First-principles data

monoclinic HfO2, complex of In substituting for Hf and Al substituting for Hf / HSE06 (remark: the host may rearrange around Al_Hf–In_Hf(0)) / total magnetisation (charge state 0) 0 μB